Calculations on tetragonal Nb₃TaMo₄ (P4/mmm) with HSE06 yield a bulk modulus of 241 GPa.
With PET-OMAD-S (machine-learned potential), we obtain for rhombohedral GaAlSb₂ (R3m) a bulk modulus of 48 GPa.
With HSE06, we obtain for cubic Sr₂Au (Fm3̄m) a bulk modulus of 24 GPa.
With PBEsol, we obtain for VSi (P213) a bulk modulus of 192 GPa.
Calculations on HfZrMoN2 (R3m) with PET-OMAD-S (machine-learned potential) yield a bulk modulus of 232 GPa.
Calculations on monoclinic Hf₃Zn₂CdGa₆ (C2/m) with PET-OMat-S (machine-learned potential) yield a bulk modulus of 94 GPa.
Calculations on hexagonal ZrAuPb (P6̄m2) with PBEsol yield a bulk modulus of 107 GPa.
Calculations on MgIn2SnN4 (I-42m) with HSE06 yield a bulk modulus of 140 GPa.
Calculations on BaSrCaF6 (Imm2) with PBEsol yield a bulk modulus of 72 GPa.
Calculations on orthorhombic Ni₂AuGa (Cmmm) with PET-OMat-S (machine-learned potential) yield a bulk modulus of 159 GPa.
Calculations on MgPt6Cu (Fm-3m) with LDA yield a bulk modulus of 252 GPa.
With PBEsol, we obtain for orthorhombic Co₄RuWSi₄ (Cmmm) a bulk modulus of 231 GPa.
With PBEsol, we obtain for orthorhombic CaB₂S₄ (Cccm) a bulk modulus of 53 GPa.
With PBEsol, we obtain for Nb3Al3Si2C4 (P-3m1) a bulk modulus of 182 GPa.
Calculations on orthorhombic Hf₂SnGeO₈ (Cmmm) with PET-MAD-S 1.6 (machine-learned potential) yield a bulk modulus of 224 GPa.
With PET-MAD-S 1.6 (machine-learned potential), we obtain for W2IrPt (P4/mmm) a bulk modulus of 287 GPa.
With PBEsol, we obtain for cubic TiRh₇ (Fm3̄m) a bulk modulus of 279 GPa.
With PBEsol, we obtain for hexagonal TaIrGe (P6̄2m) a bulk modulus of 253 GPa.
With SevenNet-l3i5 (machine-learned potential), we obtain for tetragonal Nb₃Cu₂ (I4/mmm) a bulk modulus of 173 GPa.
With PET-OMat-S (machine-learned potential), we obtain for rhombohedral Mg₃ZnSe₄ (R3̄m) a bulk modulus of 60 GPa.
With vdW-DF3-opt2, we obtain for trigonal BaSr₂ZnSi₂O₈ (P3̄m1) a bulk modulus of 110 GPa.
With PBEsol, we obtain for monoclinic CaMnS₂O₈ (C2/m) a bulk modulus of 56 GPa.
Calculations on monoclinic Ge₅S₄Se (C2/m) with PBEsol yield a bulk modulus of 70 GPa.
With PBEsol, we obtain for rhombohedral ScInTe₂ (R3̄m) a bulk modulus of 38 GPa.